First-principles data

When LiTaRuPb [F4̄3m] is calculated with MS2, the volume is 15.9 Å³ per atom.
When LiO₈ [F222] is calculated with DFT-PBEsol, the volume is 10.2 Å³ per atom.
We ran DFT-PBEsol on Fr₂AsOCl₄F [I4mm] and found that its volume is 28.5 Å³ per atom.
We ran rVV10 on Hf2TiSnS4Se4 [C2/m] (remark: doubtful: it relaxed to a cell whose proportions differ from the given one's by over 8%) and found that its volume is 23.6 Å³ per atom.